Crystal  Symmetry  Case  Theory  Remark  Result
orthorhombic Sr₄BaS₅  Immm, orthorhombic  holes in the valence band  HSE06 + spin-orbit coupling  -  largest ratio of power factor to scattering time at 300 K with a thermopower of at least 100 μV/K in magnitude 15 ×10¹⁰ W/(m K² s)
MgZn4Te5  P3m1  electrons  HSE06 + spin-orbit coupling  -  largest ratio of power factor to scattering time at 300 K with a thermopower of at least 100 μV/K in magnitude 1.5 ×10¹⁰ W/(m K² s); largest ratio of power factor to scattering time at 600 K with a thermopower of at least 100 μV/K in magnitude 9.3 ×10¹⁰ W/(m K² s)
monoclinic Cu₂Sr₄O₇  P2₁/c, monoclinic  holes in the valence band  r²SCAN + spin-orbit coupling  The undoped crystal's own electrons and holes change the coefficient by 10 μV/K or more up to 10¹⁹ per cm³ at 900 K, and the second set's often at heavier doping and lower temperature too. Those values hang on the gap, and on giving electrons and holes the same relaxation time. r2SCAN usually makes a gap too narrow  (PF/τ)_max (300 K) 7.5 ×10¹⁰ W/(m K² s); (PF/τ)_max (600 K) 11 ×10¹⁰ W/(m K² s); (PF/τ)_max (900 K) 13 ×10¹⁰ W/(m K² s)
alpha-GaAsO₄  -  holes in the valence band  r²SCAN + spin-orbit coupling  The holes are so heavy that they may hop rather than move in bands, which the calculation assumes  (PF/τ)_max (900 K) 11 ×10¹⁰ W/(m K² s)
rhombohedral Ti₇Sr₂O₁₆  R-3, rhombohedral  conduction electrons  r²SCAN + spin-orbit coupling  The electrons are so heavy that they may hop rather than move in bands, which the calculation assumes  (PF/τ)_max (600 K) 26 ×10¹⁰ W/(m K² s); (PF/τ)_max (900 K) 27 ×10¹⁰ W/(m K² s)
trigonal CaSb₄Te₇  P-3m1, trigonal  holes in the valence band  HSE06 + spin-orbit coupling  -  (PF/τ)_max (300 K) 4.5 ×10¹⁰ W/(m K² s); (PF/τ)_max (600 K) 11 ×10¹⁰ W/(m K² s); (PF/τ)_max (900 K) 16 ×10¹⁰ W/(m K² s)
n = 3 Ruddlesden-Popper Ti₃Ca₄O₁₀  -  holes in the valence band  r²SCAN + spin-orbit coupling  The holes are so heavy that they may hop rather than move in bands, which the calculation assumes  (PF/τ)_max (300 K) 15 ×10¹⁰ W/(m K² s); (PF/τ)_max (600 K) 20 ×10¹⁰ W/(m K² s); (PF/τ)_max (900 K) 22 ×10¹⁰ W/(m K² s)
tetragonal PdDy₂BaO₅  P4/mbm, tetragonal  holes in the valence band  HSE06  -  (PF/τ)_max (300 K) 31 ×10¹⁰ W/(m K² s); (PF/τ)_max (600 K) 56 ×10¹⁰ W/(m K² s); (PF/τ)_max (900 K) 64 ×10¹⁰ W/(m K² s)
triclinic Nb₂S₉  P-1, triclinic  conduction electrons  HSE06 + spin-orbit coupling  -  (PF/τ)_max (600 K) 16 ×10¹⁰ W/(m K² s); (PF/τ)_max (900 K) 16 ×10¹⁰ W/(m K² s)
Fe2TiSi  Fm-3m  holes  HSE06 + spin-orbit coupling  -  (PF/τ)_max (300 K) 9.6 ×10¹⁰ W/(m K² s); (PF/τ)_max (600 K) 27 ×10¹⁰ W/(m K² s); (PF/τ)_max (900 K) 47 ×10¹⁰ W/(m K² s)
trigonal Bi₂Te₃  P-3m1, trigonal  holes in the valence band  r²SCAN + spin-orbit coupling  The undoped crystal's own electrons and holes change the coefficient by 10 μV/K or more up to 10¹⁹ per cm³ at 300 K, up to 10²⁰ at 600 K and up to 10²⁰ at 900 K, and the second set's often at heavier doping and lower temperature too. Those values, of which some even have their sign reversed, hang on the gap, and on giving electrons and holes the same relaxation time. r2SCAN usually makes a gap too narrow. HSE06 gives these bands a gap of 0.11 eV  largest ratio of power factor to scattering time at 300 K with a thermopower of at least 100 μV/K in magnitude 11 ×10¹⁰ W/(m K² s)
monoclinic ZrCu₂SeS₂  C2/m, monoclinic  holes in the valence band  r²SCAN + spin-orbit coupling  The undoped crystal's own electrons and holes change the coefficient by 10 μV/K or more up to 10¹⁸ per cm³ at 600 K and up to 10¹⁹ at 900 K, and the second set's often at heavier doping and lower temperature too. Those values hang on the gap, and on giving electrons and holes the same relaxation time. r2SCAN usually makes a gap too narrow. HSE06 gives these bands a gap of 1.23 eV  (PF/τ)_max (300 K) 7.7 ×10¹⁰ W/(m K² s)
alpha-V₂Sr₂O₇  P-1, triclinic  conduction electrons  HSE06 + spin-orbit coupling  The electrons are so heavy that they may hop rather than move in bands, which the calculation assumes  (PF/τ)_max (900 K) 4.3 ×10¹⁰ W/(m K² s)
trigonal CaSr₂Se₃  P-3m1, trigonal  holes in the valence band  r²SCAN + spin-orbit coupling  -  (PF/τ)_max (900 K) 27 ×10¹⁰ W/(m K² s)
orthorhombic Bi₂Sr₄S  Cmce, orthorhombic  conduction electrons  HSE06 + spin-orbit coupling  -  (PF/τ)_max (300 K) 1.7 ×10¹⁰ W/(m K² s); (PF/τ)_max (600 K) 6.2 ×10¹⁰ W/(m K² s); (PF/τ)_max (900 K) 13 ×10¹⁰ W/(m K² s)
Ag3AsSe4  I-42m  holes  HSE06 + spin-orbit coupling  -  (PF/τ)_max (300 K) 15 ×10¹⁰ W/(m K² s); (PF/τ)_max (600 K) 45 ×10¹⁰ W/(m K² s); (PF/τ)_max (900 K) 67 ×10¹⁰ W/(m K² s)
Na4TiO4  P-1  holes  r²SCAN + spin-orbit coupling  The holes are so heavy that they may hop rather than move in bands, which the calculation assumes  (PF/τ)_max (900 K) 7.7 ×10¹⁰ W/(m K² s)
cubic Ag₄SO₄Te  P2₁3, cubic  holes in the valence band  r²SCAN + spin-orbit coupling  The undoped crystal's own electrons and holes change the coefficient by 10 μV/K or more up to 10¹⁸ per cm³ at 900 K, and the second set's often at heavier doping and lower temperature too. Those values hang on the gap, and on giving electrons and holes the same relaxation time. r2SCAN usually makes a gap too narrow. HSE06 gives these bands a gap of 1.73 eV; The holes are so heavy that they may hop rather than move in bands, which the calculation assumes  (PF/τ)_max (300 K) 7.7 ×10¹⁰ W/(m K² s)
hexagonal AuK₅P₂  P6₃/mmc, hexagonal  conduction electrons  HSE06 + spin-orbit coupling  -  largest ratio of power factor to scattering time at 900 K with a thermopower of at least 100 μV/K in magnitude 12 ×10¹⁰ W/(m K² s)
hexagonal In₂Pt₃  P6₃/mmc, hexagonal  holes in the valence band  r²SCAN + spin-orbit coupling  The undoped crystal's own electrons and holes change the coefficient by 10 μV/K or more up to 10²¹ per cm³ at 300 K, up to 10²¹ at 600 K and up to 10²¹ at 900 K, and the second set's often at heavier doping and lower temperature too. Those values, of which some even have their sign reversed, hang on the overlap, and on giving electrons and holes the same relaxation time  (PF/τ)_max (900 K) 1.1 ×10¹⁰ W/(m K² s)
rhombohedral B₆C  R-3m, rhombohedral  holes in the valence band  HSE06 + spin-orbit coupling  -  (PF/τ)_max (300 K) 54 ×10¹⁰ W/(m K² s); (PF/τ)_max (600 K) 94 ×10¹⁰ W/(m K² s); (PF/τ)_max (900 K) 110 ×10¹⁰ W/(m K² s)
triclinic P₂S₇  P-1, triclinic  holes in the valence band  r²SCAN + spin-orbit coupling  -  (PF/τ)_max (900 K) 18 ×10¹⁰ W/(m K² s)
monoclinic Ni₃Ca₂O₈  C2/m, monoclinic  conduction electrons  HSE06 + spin-orbit coupling  -  (PF/τ)_max (300 K) 19 ×10¹⁰ W/(m K² s); (PF/τ)_max (600 K) 33 ×10¹⁰ W/(m K² s); (PF/τ)_max (900 K) 40 ×10¹⁰ W/(m K² s)
orthorhombic Ca₂BN₂H  Pnma, orthorhombic  holes in the valence band  r²SCAN + spin-orbit coupling  -  (PF/τ)_max (300 K) 12 ×10¹⁰ W/(m K² s)